Compound & System & Theory & Minimum N-W distance between adsorbate N and surface W [Å] \\
\hline
HNMe2 adsorbed on bare W(110) & coverage 0.88 per nm², intact & vdW-DF2 & 2.44 \\